Calculated properties

Hf<sub>2</sub>Zr<sub>2</sub>Se<sub>3</sub>S<sub>2</sub>Te<sub>3</sub> [Pm] | r2SCAN+D3(BJ) (remark: doubtful: the cell and its end members may not have kept one structure) | energy of mixing from Hf2Zr2S5Te3 and Hf2Zr2Se5Te3 in the Pm structure: 1.549 meV/atom